Calculated properties

formula	space group	theory	effective mass of electrons [m_e]
SrH2PbO2Br2	Cm	rMS-RPBEl	0.76
Fr3CsAt4	Im-3m	HSE06	0.22
ordered Cs0.5Rb0.5KSe	P4mm	HSE06	0.29
KLi2SeCl	I4mm	r2SCAN	0.44